According to DD-PBE0 on HSE06 geometries, S on As's site next to interstitial H in zinc-blende GaAs (space group F-43m) (charge +1, spin 1/2, about C3v symmetry, nucleus: As with 4 Ga at 2.42 to 2.46 Å, 3.64 Å from the atom with the most spin, mean of 3 alike) (remark: this charge is never the stable one; the isotropic part lacks core polarization) has an isotropic ⁷⁵As hyperfine coupling a of 11.0 MHz and an axial ⁷⁵As hyperfine coupling b (A∥ = a + 2b) of 0.94 MHz. At the rev-vdW-DF2 level, MoO2(acac)2* → MoO(acac)2* + O* on Mo(110), Zn precoverage 14.3 nm⁻² (1.75 nm² cell, acac: acetylacetonate) (remark: this method missed its lab check on clean surfaces' barriers) shows an activation barrier from the adsorbed reactant of 1.34 eV and an energy of the transition state relative to the gas-phase reactant of -0.33 eV. At the r2SCAN+rVV10 level, beryllium- and hafnium-codoped wurtzite GaN, with 8.33% and 8.33% of cation sites occupied, respectively (stress-free, one quasi-random Ga40Be4Hf4N48 cell) shows a volume per cation site of 22.60 Å³, a c/a ratio of 1.616 and a mean internal parameter u of 0.3789. At the r²SCAN level, substitutional Ge on the In site at the P-core undissociated 60° dislocation in indium phosphide (InP) (space group F-43m, #216) (Burgers vector 1/2⟨110⟩, line along ⟨110⟩, glide plane (111), core structure: glide set, with a 5/7 ring and a single period, one defect per 16.7 Å of line) shows a distance from Ge to its nearest atom (at the core, charge +1) of 2.32 Å, a Löwdin charge of Ge (at the core, charge +1) of 0.33 e, a distance of its best site from the core's centre (charge +1) of 3.0 Å and an excess Voronoi volume of its best site in the clean core (charge +1) of -6.5 %. According to HSE, a defect pair of La on the Al site and Zr on the Al site (La(Al)–Zr(Al)) in α-aluminum oxide (space group R-3c, #167) (charge 0, spin 1/2, about C3 symmetry, nucleus: Zr with 6 O at 2.08 to 2.13 Å, part of the defect and with the most spin) (remark: hardly checked against measurements for such a metal; much of the isotropic part may be the PAW potential's error; the isotropic part is numerically unsure by about 3 MHz; the orbital term is left out, and may be large; the isotropic part lacks core polarization) has a principal ⁹¹Zr hyperfine value (smallest in size) of 38.8 MHz, a principal ⁹¹Zr hyperfine value (middle in size) of 91.5 MHz and a principal ⁹¹Zr hyperfine value (largest in size) of 91.5 MHz. According to RPBE//r2SCAN+rVV10, the etch step (*Si)SiI3 → *SiI + SiI2(g) (SiI2 leaving; once the site has reacted with 2 HI) on H/Si(100)-(2×1) with H-Si-Si-H dimers (1.18 nm² cell) (remark: r2SCAN+rVV10 missed its lab check on desorption; may include the relief of strain in an etched pit) has a reaction energy (to the separated products) of 0.21 eV and a desorption energy of the gaseous product of -0.17 eV. According to RPBE on r2SCAN geometries, Sn on Nb's site in amorphous Ni60Nb40 (mean over sites) (remark: the same calculation in r2SCAN missed its lab check; a learned potential made the glass; only 1 site gave a value; sites were chosen for an easy hop of the host's atom) has an activation energy of the vacancy hop relative to Nb's own (barrier difference less binding) of -0.39 eV. According to GGA-PBEsol, F diffusion along the Σ3(112)[1-10] symmetric tilt GB in fcc Al (remark: the same calculation in r2SCAN missed its lab check) has an energy of the substitutional F above the most stable state of F there of 0.04 eV, an energy of the pair of substitutional F and a vacancy on Al sites above the most stable state of F there of 0.39 eV and an energy of the interstitial F above the most stable state of F there of 0.00 eV. At the TASK level, a Si vacancy near the SiO2/4H-SiC(1-100) interface (1.1 Å into the 4H-SiC from interface 2, at a site bonded to 3 C + 1 O) (remark: one site in one model; the defect moves or rebonds away from this site; the same calculation in HSE06 missed its lab check) shows a transition level above valence band of 4H-SiC (+2/+1) of 1.10 eV and a transition level above valence band of 4H-SiC (+1/0) of 1.62 eV. According to HSE06 on r2SCAN geometries, an O atom (bonded to 3 In and 1 Zn; 3.00 Å from the defect) at interstitial H (charge -1; as H on metal; nearest metals In at 1.8 Å, In at 1.9 Å, Zn at 2.2 Å, Zn at 3.5 Å and In at 3.5 Å) in amorphous In-Zn oxide (In:Zn = 5:1) (remark: such values missed their lab check; a learned potential made the glass; usually not the lowest form at this charge; the sign means little, as η is near 1) has a quadrupole coupling C_Q of ¹⁷O of -1.42 MHz. According to GGA-PBEsol, a (375) slab of nickel disilicide (NiSi2) (fluorite structure, unreconstructed, terrace ending in a whole Si-Ni-Si layer, vicinal to (111), lowest-energy edge termination in PBEsol at midway chemical potentials, whose least coordinated atom is Si with 5 neighbours, with 1 more Si atom per period than the crystal and its terraces would have) (remark: not checked against measurements) has a work function of 4.73 eV. According to G0W0@ωB97X-D3(BJ)//ωB97X-D3(BJ), gaseous AlH2(NEtMe2) (name: (ethyldimethylamine)dihydridoaluminium) (remark: not checked against measurements) has a binding energy of occupied level 1 (counted from the highest, with levels of like energy grouped) of 6.3 eV, a binding energy of occupied level 2 (counted from the highest, with levels of like energy grouped) of 9.8 eV, a binding energy of occupied level 3 (counted from the highest, with levels of like energy grouped) of 10.1 eV, a binding energy of occupied level 4 (counted from the highest, with levels of like energy grouped) of 10.8 eV, a binding energy of occupied level 5 (counted from the highest, with levels of like energy grouped) of 10.9 eV and a binding energy of occupied level 6 (counted from the highest, with levels of like energy grouped) of 12.7 eV. According to r²SCAN, C-doped AlSb (F-43m, 5.4×10²⁰ cm⁻³, 3.12% of Sb sites substituted) (periodic array of neutral dopants, at the undoped r2SCAN+rVV10 lattice) (remark: not checked against measurements) has a change from spin-orbit coupling in the Fermi level's depth in the band (undoped host with as many holes in rigid bands) of 0.132 eV. According to r²SCAN, a Ga atom (neighbours O at 1.83, 1.84, 1.84 and 1.89 Å; nearest metal Zn at 2.92 Å) in amorphous Ga-Zn oxide (Ga:Zn = 1:5) (defect-free, quenched sample 4) (remark: not checked against measurements; a learned potential made the glass) has an initial-state Ga 1s binding-energy shift (relative to its element's mean in the defect-free film) of -0.04 eV. At the r²SCAN level, beryllium-doped tetragonal Hf0.5Zr0.5O2 (space group P42/nmc) with Be on 3.12% of its cation sites and compensating vacancies on 1.56% of its O sites (clamped to the polar phase's (111) plane at 0% biaxial strain, in its own lowest orientation, one quasi-random Zr16Hf15BeO63 cell) (remark: the same calculation in r2SCAN+rVV10 missed its lab check) shows an energy relative to the polar Pca21 film of 24.4 meV per formula unit. At the RPBE//rev-vdW-DF2 level, SiH3SiHSiH3 adsorbed on Si-terminated CoSi2(111) precovered with 2.7 Me-amd per nm² (1.49 nm² cell, Me-amd: N,N'-dimethylacetamidinate) (remark: the same calculation in rev-vdW-DF2 missed its lab check on clean surfaces; the layer has a lower arrangement that the search missed) shows a formation energy (against SiH4(g) and H2(g)) of 1.72 eV. At the DD-r2SCAN level, a defect pair of Ga on the Hf site and an interstitial H atom (Ga(Hf)–H(i)) in ordered Hf0.5Zr0.5O2 (space group Pc, #7) (an ordered alloy, in its lowest form at each charge) (remark: not checked against measurements) shows a transition level above valence band (0/-2) of 4.70 eV, a pressure coefficient of the transition level's height above the valence band (0/-2) of 7 meV/GPa and a pressure coefficient of the transition level's depth below the conduction band (0/-2) of 6 meV/GPa. According to HISS, near-interface Si dangling bond (N3 backbonds) + NH2, Si3N4 on polar GaN (5.1 Å into the amorphous Si3N4 from interface 2, the N face, (000-1), of GaN against Si3N4) (remark: one site in one model; the site was built around H, so may be tight; a lower structure may be missing; not checked against measurements) has a passivation reaction energy (negative if exothermic) exchanging atoms with N2 molecules and H2 molecules (Fermi level at mid-gap of GaN) of -3.03 eV and a passivation reaction energy (negative if exothermic) from NH3, releasing 1/2 H2 (Fermi level at mid-gap of GaN) of -1.80 eV. According to DD-RSH-CAM, an interstitial Mn atom (Mn(i)) in β-molybdenum disilicide (space group P6222, #180) (remark: a lower state may be missing; a charge may not be stable; a further charge may be stable; this method missed its lab check) has a highest stable charge of 1 e and a lowest stable charge of -1 e. At the HSE06 on r2SCAN+rVV10 geometries level, tetragonal (P42/nmc) Hf0.5Zr0.5O2 with Al on 9.38% of the cation sites and V on 9.38% of the cation sites (stress-free, one quasi-random Hf13Zr13Al3V3O64 cell) (remark: not checked against measurements; the tetragonal cell is distorted, and is tetragonal only on average) shows a calculated band gap (counting any defect levels) of 3.66 eV. At the r²SCAN level, an In atom (neighbours O at 2.11, 2.12, 2.19, 2.19 and 2.30 Å; nearest metal Zn at 3.09 Å; 4.18 Å from the defect) at an O vacancy with one H 2.7 Å away (charge 0; as H on metal; the missing O was bonded to 1 In, 1 Ga and 1 Zn; the metals nearest to the vacant site are In at 2.0 Å, Zn at 2.1 Å, Zn at 2.3 Å, Zn at 3.1 Å and In at 3.2 Å) in glassy InGaZnO4 (remark: a learned potential made the glass; the structure isn't a minimum in HSE06; it may ionize in a larger cell; this form is never the stable one in HSE06) shows a net s spin on the atom (in its PAW sphere) of 0.005 electrons, a net p spin on the atom (in its PAW sphere) of 0.001 electrons and a net d spin on the atom (in its PAW sphere) of 0.000 electrons. According to LDA on r2SCAN+rVV10 geometries, a free-standing (011) slab of polar orthorhombic (Pca21) HfO2 with 8 cation layers (polar axis c, with 4 H2O taken up on each face per 37 Å² cell) (remark: the same calculation in r2SCAN+rVV10 missed its lab check; includes the effect of the field from its faces' net charge; the bare film is only metastable) has an energy change from the bare film (per H2O taken up, negative if favorable) of -1.632 eV. According to ωB97M-V/SMD//B3LYP-D4, the aqueous oxidation of the Si-Si bond of Si(SiH3)2F-SiH3 (a cluster model of silicon) by H2O2 with F⁻ (3 further explicit waters, etchant at 1 mol/L, its parts already together, multistep oxidation) (remark: this method missed its lab check) has an electronic energy of the reactant complex relative to the separated reactants of -55.9 kJ/mol, an electronic energy of the first transition state relative to the separated reactants (Si-O forms and H transfer) of -29.3 kJ/mol, an electronic energy of the intermediate relative to the separated reactants (adduct) of -32.5 kJ/mol, an electronic energy of the second transition state relative to the separated reactants (Si-O forms, Si-Si breaks, O-O breaks and 2 H transfers) of 4.1 kJ/mol and an electronic energy of the product complex relative to the separated reactants of -586.6 kJ/mol. At the r2SCAN+rVV10 level, the etch step (*Ge)GeHCl2 + H2O(g) → *GeH + GeHCl2(OH)(g) (H2O breaking the last Ge-Ge back bond) on (111) surface of germanium with every outermost atom terminated by a single hydrogen atom (1.25 nm² cell) shows a change in the cell's outward dipole (at the transition state, from the surface before the step) of 0.43 e Å, a Hirshfeld charge of the reacting O atom (at the transition state) of -0.15 e, a Hirshfeld charge of the reacting H atom (at the transition state) of 0.08 e and a change in the cell's outward dipole (after the step, with any gaseous product gone, from the surface before the step) of 0.30 e Å.